Computed values

r2SCAN+rVV10 gives triclinic VCrKO6 [P-1] a ΔHf of -2.2 eV/atom.
r2SCANh predicts that triclinic Ta3Hf4In3O20 [P-1] has a ΔHf of -3.1 eV/atom.
r²SCAN gives Mo4SiP3 [P-6m2] a volume per atom of 15 Å³/atom.
r²SCAN predicts that hexagonal PtK2Te [P63/mmc] has a mass density of 4.76 g/cm3, a cohesive energy per atom of 3.02 eV/atom and a total DOS at the Fermi energy of 0.245 per eV per atom.
r²SCAN gives monoclinic Fe3LiO5 [P21] a volume per atom of 13 Å³/atom.
HSE06 gives orthorhombic Be2RbCN3 [Cmcm] a theoretical band gap of 2.4 eV.
r²SCAN predicts that orthorhombic CdLuCsTe3 [Cmcm] has a mass density of 5.92 g/cm3, an energy above the convex hull of competing phases of -9 meV per atom and a cohesive energy per atom of 3.40 eV/atom. When it is measured, the density is 6.106 g/cm³ (orthorhombic, X-ray density).
HSE06 predicts that orthorhombic Bi3LiO4I2 [Amm2] has a theoretical minimum direct energy gap of 3.26 eV.
r2SCAN+U gives orthorhombic Mn2CuPbO6 [Cmmm] a mass density of 7.23 g/cm3 and a total DOS at the Fermi energy of 0.303 per eV per atom.
r²SCAN gives tetragonal ReCr4B3 [I4/mcm] a maximum atomic magnetic moment μ_max of 1.20 μB, a Js of 0.00 T, an unsigned degree of spin polarisation at EF of 0.0 % and an E(lowest non-FM order) − E(FM) of -13 meV per magnetic atom.
r2SCAN+U gives triclinic Ti5Mn3O12 [P1] a theoretical minimum direct energy gap of 0.78 eV.
r2SCAN+D4 gives triclinic H6P2O5Cl2 [P1] a mass density of 1.73 g/cm3 and an energy above the convex hull of competing phases of 77 meV per atom.